DFT results

At the r2SCAN+rVV10 level, an isolated slab with 8 metal-atom layers built from bulk P42/nmc HfO2 in the (100) orientation (indexed with a = 3.6 Å, b = 3.6 Å, c = 5.2 Å, (2×1) surface cell, unpassivated) (remark: not checked against measurements; the film left that phase as it relaxed, and what it became depends on the search) shows a mean metal–ligand bond distance ⟨d⟩ in metal layer 1 numbered from the surface and averaged over the two faces of 2.101 Å, a mean metal–ligand bond distance ⟨d⟩ in metal layer 2 numbered from the surface and averaged over the two faces of 2.125 Å, a mean metal–ligand bond distance ⟨d⟩ in metal layer 3 numbered from the surface and averaged over the two faces of 2.107 Å and a mean metal–ligand bond distance ⟨d⟩ in metal layer 4 numbered from the surface and averaged over the two faces of 2.115 Å. At the r2SCAN+rVV10 level, a free-standing (110) film of 10 cation layers cut from anatase (I41/amd) TiO2 (bare) (remark: not checked against measurements) shows a mean metal–ligand bond distance ⟨d⟩ in metal layer 1 numbered from the surface and averaged over the two faces of 1.812 Å, a mean metal–ligand bond distance ⟨d⟩ in metal layer 2 numbered from the surface and averaged over the two faces of 1.958 Å, a mean metal–ligand bond distance ⟨d⟩ in metal layer 3 numbered from the surface and averaged over the two faces of 1.930 Å, a mean metal–ligand bond distance ⟨d⟩ in metal layer 4 numbered from the surface and averaged over the two faces of 1.949 Å and a mean metal–ligand bond distance ⟨d⟩ in metal layer 5 numbered from the surface and averaged over the two faces of 1.942 Å. According to r2SCAN+rVV10, a free-standing (210) film of 19 cation layers cut from rock salt (Fm-3m) MgO (bare) (remark: not checked against measurements) has a mean metal–ligand bond distance ⟨d⟩ in metal layer 1 numbered from the surface and averaged over the two faces of 2.033 Å, a mean metal–ligand bond distance ⟨d⟩ in metal layer 2 numbered from the surface and averaged over the two faces of 2.044 Å, a mean metal–ligand bond distance ⟨d⟩ in metal layer 3 numbered from the surface and averaged over the two faces of 2.093 Å, a mean metal–ligand bond distance ⟨d⟩ in metal layer 4 numbered from the surface and averaged over the two faces of 2.089 Å, a mean metal–ligand bond distance ⟨d⟩ in metal layer 5 numbered from the surface and averaged over the two faces of 2.102 Å and a mean metal–ligand bond distance ⟨d⟩ in metal layer 6 numbered from the surface and averaged over the two faces of 2.087 Å. According to r2SCAN+rVV10, a vacuum-separated ZrO2 (010) slab containing 6 cation planes and constructed from the non-centrosymmetric orthorhombic structure (space group Pca2_1) (polar axis ∥ c, 2 O_ads (peroxide)/27 Å² on each face) (remark: not checked against measurements) has a mean metal–ligand bond distance ⟨d⟩ in metal layer 1 numbered from the surface and averaged over the two faces of 2.118 Å, a mean metal–ligand bond distance ⟨d⟩ in metal layer 2 numbered from the surface and averaged over the two faces of 2.146 Å and a mean metal–ligand bond distance ⟨d⟩ in metal layer 3 numbered from the surface and averaged over the two faces of 2.148 Å.